Computed values

Compound	Space group	System	Method	Remark	Result	experiment
Cu₂Nb(100)	I4/mmm, #139	4.1 Å thick	PBEsol	-	E_vac − EF 4.41 eV	-
ScGeSbTe₄	Cm, #8	neutral Cu interstitial defect, 42-site supercell, all Δμ = 0 relative to the elemental phases	optB86b-vdW	doubtful: it includes the strain energy of another functional's geometry	defect formation enthalpy ΔHf 0.01 eV	-
GaInIr₂	P4/mmm, #123	Pb at the Ga position, on 1 of 8 sublattice sites	r2SCAN	-	electronic density of states near the Fermi level (within about 0.4 eV) 0.296 states/eV per atom	-
LN-type TiZnO₃	-	Si at the Zn position, on 1 of 8 sublattice sites	r2SCAN	-	a 5.065 Å; lattice constant c 13.75 Å; avg. dopant–NN distance (6 neighbors) 1.816 Å; change in cell volume per atom -1.159 %	-
CsSmSe₂	R3̄m, #166	-	PBEsol+U	-	electronic density of states near the Fermi level (within about 0.4 eV) 1.018 states/eV per atom; electron spin polarization in an energy window around EF 39.88 %; largest local magnetic moment (spin contribution) 5.595 μ_B	-
PdTi₆Sb	Pm3̄, #200	-	LDA	-	formation enthalpy -0.44 eV/atom	-
Ag₂SrTe₂(101̄1)	P3̄m1, #164	14.2 Å thick	HSE06	-	calculated VBM–CBM gap 1.92 eV	-
LuSi	P21/m	-	PET-MAD-S 1.6 (machine-learned potential)	-	Hill shear modulus 67.59 GPa; Young's modulus (Voigt–Reuss–Hill average) 162.9 GPa; polycrystalline Poisson's ratio ν (Hill average) 0.205; longitudinal wave speed cL in a polycrystal 4.612 km/s; transverse elastic wave velocity in the polycrystal 2.810 km/s; θD^el 342.2 K	-
Pt4Cu5	I4/mmm	(100) surface, 3.9 Å film	r2SCAN	doubtful	electronic density of states near the Fermi level (within about 0.2 eV) 0.910 states/eV per atom	-
ZnMg₃Hg₂SSe₅	Cm, #8	-	LDA	doubtful: it includes the strain energy of another functional's geometry	energy of mixing ΔE_mix (reference states: Hg₂Zn₄SSe₅ and Hg₂Mg₄SSe₅, both in space group Cm) 3.486 meV per atom	-
HfTe5	Cmcm	Sc substituting for Hf, 1 in 6	LDA	-	calculated gap between the highest occupied and lowest unoccupied levels 0.000 eV	-
YLa₂Mg	I4̄m2, #119	neutral O interstitial defect, 36-site supercell, all Δμ = 0 relative to the elemental phases	MS-PBEl	doubtful: it includes the strain energy of another functional's geometry	defect formation enthalpy ΔHf -5.23 eV	-
Ga₂In₄PAs₅	P1, #1	neutral interstitial As, 36-site supercell, all Δμ = 0 relative to the elemental phases	GAM	doubtful: it includes the strain energy of another functional's geometry	defect formation enthalpy ΔHf 3.35 eV	-
Zr₂Hf₃C₂N₃	Cm, #8	-	r2SCAN	-	electronic density of states near the Fermi level (within about 0.4 eV) 0.233 states/eV per atom	-
ZrLu₂O₅(110)	Cmcm, #63	7.6 Å thick	PBEsol	-	E_vac − E_VBM 5.61 eV	-
α-MoNiO₄	-	Sb at the Ni position (site 2 of 2), on 1 of 4 sublattice sites	HISS	doubtful	calculated largest Eg near the Fermi energy 1.434 eV	undoped MoNiO4 (C2/m): optical gap 2.81 eV (powder, UV-Vis diffuse reflectance)